Computed values

At the DFT-r2SCAN level, hexagonal Re3Ni (space group P63/mmc, no. 194) shows an enthalpy of formation of -0.12 eV atom⁻¹.
At the DFT-PBEsol level, cubic MgSnF6 (space group Fm-3m, no. 225) shows an enthalpy of formation of -2.90 eV atom⁻¹.
According to r2SCAN+rVV10, rhombohedral K4BeBi2 (space group R-3m, no. 166) has an enthalpy of formation of -0.38 eV atom⁻¹.
At the DFT-r2SCAN level, tetragonal BaZnAl3 (space group I4mm, no. 107) shows an enthalpy of formation of -0.29 eV atom⁻¹.
According to HSE06+D3, cubic LiCdSb (space group F-43m, no. 216) has an enthalpy of formation of -0.44 eV atom⁻¹.
At the r2SCAN+rVV10 level, LiZnSb (space group F-43m) shows an enthalpy of formation of -0.44 eV atom⁻¹.
At the DFT-HSE06 level, monoclinic Rb2TeO3 (space group C2/m, no. 12) shows an enthalpy of formation of -1.46 eV atom⁻¹.
According to DFT-r2SCAN, tetragonal SmPtSi (space group I41md, no. 109) has an enthalpy of formation of -1.27 eV atom⁻¹.